Computed values

## ordered CdSn₀.₅Ge₀.₅PAs [C2, no. 5]
r2SCAN results
hole mass (harmonic mean over directions): 0.111 m_e
shear modulus (Hill average): 31.25 GPa
Young's modulus (Hill average): 80.51 GPa
energy of mixing from CdSnPAs and CdGePAs in the I212121 structure: 3.524 meV/atom
Poisson's ratio (Hill average): 0.288
longitudinal speed of sound in a polycrystal: 4.516 km/s